Computed values

SCAN predicts that EuCdSTe in R3m, no. 160 (remark: doubtful) has an average DOS within approximately ±0.2 eV of the Fermi level of 0.256 states/eV per atom and a spin polarisation near the Fermi level of 90.15 %. r²SCAN predicts that PtPdSi₂ in Pmc2₁, no. 26 (+1% uniaxial strain along [001]) has an average DOS within approximately ±0.2 eV of the Fermi level of 0.233 states/eV per atom, an E(ε) − E(0) of 1.048 meV per atom and a uniaxial stress σ (positive in tension) of 2.071 GPa. optB88-vdW gives Sr₂RuNbO₆ in I4/m, no. 87 (-3% biaxial strain in the (001) plane) an average DOS within approximately ±0.2 eV of the Fermi level of 0.335 states/eV per atom, a spin polarisation near the Fermi level of -77.10 % and a highest spin magnetic moment among all atomic sites of 0.686 μB. PBE predicts that NbWCN in Pmm2, no. 25 has an average DOS within approximately ±0.2 eV of the Fermi level of 0.122 states/eV per atom. PBEsol gives MoGeSi in I4mm (+1.5% biaxial strain in the (001) plane) (remark: doubtful) an average DOS within approximately ±0.2 eV of the Fermi level of 0.112 states/eV per atom. r²SCAN gives PbZn₂SSe₂ in P3̄m1, no. 164 an average DOS within approximately ±0.2 eV of the Fermi level of 0.034 states/eV per atom. PBEsol predicts that Co2NiGaN in P4/mmm has an average DOS within approximately ±0.2 eV of the Fermi level of 0.673 states/eV per atom, a spin polarisation near the Fermi level of -18.81 % and a highest spin magnetic moment among all atomic sites of 0.697 μB. PBE predicts that Fe₂Pt₃Ni₃ in Cmmm, no. 65 (+3% uniaxial strain along [010]) has an average DOS within approximately ±0.2 eV of the Fermi level of 0.847 states/eV per atom, a spin polarisation near the Fermi level of -56.16 %, a highest spin magnetic moment among all atomic sites of 3.124 μB, an E(ε) − E(0) of 6.771 meV per atom and a uniaxial stress σ (positive in tension) of 5.636 GPa. GFN1-xTB (tight binding) predicts that SnSi3C2Ge2 in Pmm2 (+0.8% biaxial strain in the (001) plane) has an average DOS within approximately ±0.2 eV of the Fermi level of 0.189 states/eV per atom, an E(ε) − E(0) of 1.039 meV per atom and an average in-plane stress (tensile positive) of 1.214 GPa. LDA gives ScVGe₄ in F222, no. 22 (+1% biaxial strain in the (010) plane, other dimensions held) an average DOS within approximately ±0.2 eV of the Fermi level of 0.475 states/eV per atom. PBEsol predicts that La3Sc in Imm2 (-1.2% uniaxial strain along [010]) (remark: doubtful: the average over energy may be far from the value at the Fermi level itself, and can even change the other way) has an average DOS within approximately ±0.2 eV of the Fermi level of 1.724 states/eV per atom. PBEsol gives TaSiC₂ in P3m1, no. 156 (-2.4% uniaxial strain along [0001]) an average DOS within approximately ±0.2 eV of the Fermi level of 0.244 states/eV per atom, an E(ε) − E(0) of 7.334 meV per atom and a uniaxial stress σ (positive in tension) of -7.978 GPa. PBEsol gives Cr₂ZrTiN₄ in Pmm2, no. 25 (+1.5% uniaxial strain along [010], other dimensions held) an average DOS within approximately ±0.2 eV of the Fermi level of 0.274 states/eV per atom, a spin polarisation near the Fermi level of -47.41 %, a highest spin magnetic moment among all atomic sites of 2.291 μB, an E(ε) − E(0) of 3.388 meV per atom and a uniaxial stress σ (positive in tension) of 7.640 GPa. PBEsol predicts that WTi₃Si₄ in Pmm2, no. 25 (-1.5% uniaxial strain along [001]) (remark: doubtful: the average over energy may be far from the value at the Fermi level itself, and can even change the other way) has an average DOS within approximately ±0.2 eV of the Fermi level of 0.490 states/eV per atom. LDA predicts that Hf₅CN₄ in R3̄m, no. 166 (-2.4% biaxial strain in the (0001) plane) has an average DOS within approximately ±0.2 eV of the Fermi level of 0.266 states/eV per atom. optB88-vdW predicts that HfMoN2 in P-6m2 has an average DOS within approximately ±0.2 eV of the Fermi level of 0.651 states/eV per atom. PBEsol predicts that Sn₅Si₃ in P3m1, no. 156 has an average DOS within approximately ±0.2 eV of the Fermi level of 0.158 states/eV per atom. PBE predicts that SrNiPt in Imma, no. 74 has an average DOS within approximately ±0.2 eV of the Fermi level of 0.791 states/eV per atom. PBE predicts that NiPtAsI in P3m1, no. 156 (at 2 GPa) has an average DOS within approximately ±0.2 eV of the Fermi level of 0.594 states/eV per atom and a mean Fermi speed of 3.561 10⁵ m/s. r²SCAN predicts that osbornite (titanium(III) nitride) (+1.5% uniaxial strain along [111], other dimensions held) has an average DOS within approximately ±0.2 eV of the Fermi level of 0.422 states/eV per atom and a mean Fermi speed of 7.087 10⁵ m/s. PBEsol predicts that MnRuCo2Sn2 in P-3m1 has an average DOS within approximately ±0.2 eV of the Fermi level of 0.465 states/eV per atom, a spin polarisation near the Fermi level of 48.24 % and a highest spin magnetic moment among all atomic sites of 3.341 μB. revPBE predicts that TiWGe in P6̄2m, no. 189 (+1% biaxial strain in the (11-20) plane, other dimensions held) has an average DOS within approximately ±0.2 eV of the Fermi level of 0.862 states/eV per atom. PBEsol gives Pb₃SiGe₄ in P3m1, no. 156 an average DOS within approximately ±0.2 eV of the Fermi level of 0.340 states/eV per atom. LDA (VWN) gives In₂BSb₃ in Imm2, no. 44 (+2.4% uniaxial strain along [001]) an average DOS within approximately ±0.2 eV of the Fermi level of 0.083 states/eV per atom. PBE gives BaLaTi₂O₆ in Fm3̄m, no. 225 an average DOS within approximately ±0.2 eV of the Fermi level of 0.246 states/eV per atom. LAK gives InH₂F in P4/mmm, no. 123 (+0.75% uniaxial strain along [001]) an average DOS within approximately ±0.2 eV of the Fermi level of 0.047 states/eV per atom. PBEsol predicts that WCo₃ in P6₃/mmc, no. 194 (on the lattice of WRu3) has an average DOS within approximately ±0.2 eV of the Fermi level of 0.885 states/eV per atom, a spin polarisation near the Fermi level of -18.05 % and a highest spin magnetic moment among all atomic sites of 0.528 μB. r²SCAN predicts that a sheet of VPt₂Te₆ has an average DOS within approximately ±0.2 eV of the Fermi level of 0.333 states/eV per atom, a spin polarisation near the Fermi level of 47.52 % and a highest spin magnetic moment among all atomic sites of 1.873 μB. LDA gives CaPbNb₂O₆ in P4mm, no. 99 an average DOS within approximately ±0.2 eV of the Fermi level of 0.306 states/eV per atom. PBE+D3(BJ) predicts that Zr₂P₃I₃ in Pm, no. 6 has an average DOS within approximately ±0.2 eV of the Fermi level of 0.215 states/eV per atom. PBEsol gives Ti₂NbMo₃ in Cmmm, no. 65 (+2.4% biaxial strain in the (001) plane, other dimensions held) an average DOS within approximately ±0.2 eV of the Fermi level of 1.095 states/eV per atom, an E(ε) − E(0) of 22.24 meV per atom and an average in-plane stress (tensile positive) of 9.500 GPa. PBEsol gives CaCu5-type lanthanum pentanickel in P6/mmm, no. 191 an average DOS within approximately ±0.2 eV of the Fermi level of 1.012 states/eV per atom, a spin polarisation near the Fermi level of -25.20 % and a highest spin magnetic moment among all atomic sites of 0.306 μB.